Computed values

GaSbO₄ (gallium antimonate) (C2/m, No. 12) by r²SCAN → formation energy -1.72 eV atom⁻¹
In₄Mn₈TiTa₃ (Pm-3m, No. 221) by PBEsol → formation energy 0.03 eV atom⁻¹
RhTa (P2₁/m, No. 11) by SCAN (remark: doubtful: it includes the strain energy of another functional's geometry) → formation energy -0.55 eV atom⁻¹
Al₂Mg₄Y₃ (C2/m, No. 12) by optPBE-vdW → formation energy -0.24 eV atom⁻¹
Ga₃Cd₃Si₂SbO₁₄ (P321, No. 150) by WC (remark: doubtful: it includes the strain energy of another functional's geometry) → formation energy -1.83 eV atom⁻¹
SiAl₂C (R-3m, No. 166) by PBEsol → formation energy 0.11 eV atom⁻¹
K2PdSe2 (Cmc21) by OFR2 → formation energy -0.95 eV atom⁻¹
InTi₄CN₂ (P-6m2, No. 187) by mBEEF → formation energy -1.20 eV atom⁻¹
Sc2Ti2O7 (Fd-3m) by r²SCAN → formation energy -3.53 eV atom⁻¹
Mo₂W₃Ta₃ (Immm, No. 71) by PBEsol → formation energy -0.12 eV atom⁻¹
Ag3Bi2 (C2/m) by HSE06 → formation energy 0.11 eV atom⁻¹
ordered Hf₀.₅Ti₀.₅Zr₂In₂ (P4/m, No. 83) by HSE06 → formation energy -0.23 eV atom⁻¹
BaCaMg4Bi4 (Cmmm) by LAK (remark: doubtful: it includes the strain energy of another functional's geometry) → formation energy -0.44 eV atom⁻¹
Co₅Zr₄Mg (P4/mmm, No. 123) by LDA (remark: doubtful) → formation energy -0.30 eV atom⁻¹
GaBN2 (P-6m2) by PET-OMat-S (machine-learned potential) (remark: doubtful: it includes the strain energy of another functional's geometry) → formation energy 0.11 eV atom⁻¹
Sn₃HfBa₆O₁₄ (Amm2, No. 38) by r2SCAN-L (remark: doubtful: it includes the strain energy of another functional's geometry) → formation energy -2.75 eV atom⁻¹
ordered LaP₀.₂As₀.₈ (Immm, No. 71) by PET-MAD-S 1.6 (machine-learned potential) → formation energy -1.83 eV atom⁻¹
Ga₅Ir₂ (C2/c, No. 15) by PET-OMat-S (machine-learned potential) → formation energy -0.38 eV atom⁻¹
ZnCaSi (P-6m2, No. 187) by PBEsol → formation energy -0.44 eV atom⁻¹
Zn₅RuZr (P4/mmm, No. 123) by PET-OMat-S (machine-learned potential) → formation energy -0.13 eV atom⁻¹
WNb₂Ta₃C₆ (P3m1, No. 156) by PBEsol → formation energy -0.52 eV atom⁻¹
Ag2FeSe2O6 (R-3m) by OFR2 (remark: not the ground state; doubtful: it includes the strain energy of another functional's geometry) → formation energy -0.63 eV atom⁻¹
Mg2MoN3 (C2/c) by HSE06 → formation energy -0.73 eV atom⁻¹
Pd₂Ni₇ (P-31m, No. 162) by GAM → formation energy 0.06 eV atom⁻¹
HfNbSnS6 (P-31c) by HSE06+D3(BJ) (remark: doubtful: it includes the strain energy of another functional's geometry) → formation energy -1.12 eV atom⁻¹
InCu₄Zn (F-43m, No. 216) by PBEsol → formation energy 0.00 eV atom⁻¹
Ni₅Pt₂Fe₇ (P4/mmm, No. 123) by LDA (remark: doubtful: it includes the strain energy of another functional's geometry) → formation energy 0.00 eV atom⁻¹
BaCoBi2 (Cmcm) by PBEsol → formation energy -0.36 eV atom⁻¹
InLi₂Y₂ (P4/mbm, No. 127) by PBEsol → formation energy -0.14 eV atom⁻¹
ZnAgLaSr (Cm, No. 8) by PET-MAD-S 1.6 (machine-learned potential) → formation energy -0.27 eV atom⁻¹
HfZrTiVS8 (P2/m) by rev-vdW-DF2 → formation energy -1.43 eV atom⁻¹
CoMn₄Ta₅ (P4/mmm, No. 123) by r²SCAN (remark: doubtful: it includes the strain energy of another functional's geometry) → formation energy -0.13 eV atom⁻¹